When Y3Pt2Ni (P21/m) is calculated with MACE-MPA-0 (machine-learned potential), the B_0 is 92 GPa. When V2MoMn (Pmma, orthorhombic) is calculated with r2SCAN, the B_0 is 243 GPa. We ran HISS on AgGaSn2 (P4/mmm, tetragonal) and found that its B_0 is 59 GPa. We ran PBEsol on Co8Li3ZnGe4 (I4/mmm) and found that its B_0 is 139 GPa. We ran PET-MAD-S 1.6 (machine-learned potential) on Mg4La4ZnCd3In4 (P-43m, cubic) and found that its B_0 is 56 GPa. We ran PET-OMat-S (machine-learned potential) on Co4Ni5Pt (Amm2, orthorhombic) and found that its B_0 is 192 GPa. We ran PET-OMAD-S (machine-learned potential) on TaVCu (Cmmm) and found that its B_0 is 171 GPa. When V4N2PAs (P-6m2, hexagonal) is calculated with PET-OMat-S (machine-learned potential), the B_0 is 199 GPa. When Ti3AsSe3 (P63/m, hexagonal) is calculated with PET-OMat-S (machine-learned potential), the B_0 is 59 GPa. When Hf3Ta4TiSi4 (Amm2, orthorhombic) is calculated with r2SCAN, the B_0 is 183 GPa. When LaPdSi (I41md, tetragonal) is calculated with PBEsol, the B_0 is 103 GPa. We ran PBEsol on irarsite (IrAsS) (P213, cubic) and found that its B_0 is 190 GPa. When V8O (P42/mnm) is calculated with PET-OMAD-S (machine-learned potential), the B_0 is 195 GPa. We ran PBEsol on Pb5SSe2Te2 (Immm, orthorhombic) and found that its B_0 is 50 GPa. When Sc4HfPd5 (P4/mmm, tetragonal) is calculated with PET-OMat-S (machine-learned potential), the B_0 is 111 GPa. We ran MACE-MPA-0 (machine-learned potential) on Mg3HgSe2Te2 (Amm2) and found that its B_0 is 39 GPa. When Sc2MnC2 (C2/m, monoclinic) is calculated with MACE-MPA-0 (machine-learned potential), the B_0 is 121 GPa. We ran MACE-MPA-0+D3(BJ) (machine-learned potential) on Sn4PtS9Se (Cm, monoclinic) and found that its B_0 is 45 GPa. When IrSn3Pb (Aem2, orthorhombic) is calculated with PET-MAD-S 1.6 (machine-learned potential), the B_0 is 56 GPa. When Ca3PClIBr (Pmmm, orthorhombic) is calculated with PET-OMAD-S (machine-learned potential), the B_0 is 38 GPa. When Y2IrSi2 (C2/m) is calculated with PET-OMAD-S (machine-learned potential), the B_0 is 108 GPa. We ran EAM (force field) on Ni5Cu6 (C2/m, monoclinic) and found that its B_0 is 153 GPa. We ran EAM (force field) on AgCu3Al3 (R3m, rhombohedral) and found that its B_0 is 97 GPa. When Fe2BiSbO8 (Immm, orthorhombic) is calculated with PBEsol (remark: not the ground state; doubtful), the B_0 is 153 GPa.